First-principles data

Calculations on V<sub>2</sub>CO (space group R-3m) (biaxially strained by +2% in the (0001) plane) with MACE-MPA-0 (machine-learned potential) yield an energy relative to the unstrained cell of 7.683 meV/atom and a mean in-plane stress, positive in tension of 5.609 GPa.
With PBE, we obtain for Rb<sub>4</sub>SeS<sub>4</sub> (space group P-43m) (strained +1.5% in shear between [110] and [001]) an energy relative to the unstrained cell of 0.128 meV/atom and a shear stress of 0.076 GPa.
With GFN1-xTB (tight binding), we obtain for SnGeSi6 (space group R3m) (+2.4% biaxial strain in the (0001) plane) an energy relative to the unstrained cell of 12.42 meV/atom and a mean in-plane stress, positive in tension of 3.505 GPa.
Calculations on MgCdTe2 (space group P-4m2) (+2.4% uniaxial strain along [001]) with PBEsol yield an energy relative to the unstrained cell of 1.281 meV/atom and a uniaxial stress, positive in tension of 0.548 GPa.
Calculations on silicon dioxide (space group C2/c) (biaxially strained by -1.5% in the (001) plane) with PBEsol yield an energy relative to the unstrained cell of 1.581 meV/atom and a mean in-plane stress, positive in tension of -1.321 GPa.
Calculations on ordered Cd<sub>0.5</sub>Hg<sub>0.5</sub>S<sub>0.5</sub>Se<sub>0.5</sub> (space group P3m1) (ε_[0001] = +1.6%, uniaxial) with LDA yield an energy relative to the unstrained cell of 1.370 meV/atom and a uniaxial stress, positive in tension of 1.075 GPa.
Calculations on Co2P (space group Pnma) (+2.4% biaxial strain in the (100) plane) with LDA yield an energy relative to the unstrained cell of 11.77 meV/atom and a mean in-plane stress, positive in tension of 7.411 GPa.
With Tersoff (force field), we obtain for Ge<sub>2</sub>Si (space group P3m1) (ε_[11-20] = +2%, uniaxial) an energy relative to the unstrained cell of 3.875 meV/atom and a uniaxial stress, positive in tension of 2.859 GPa.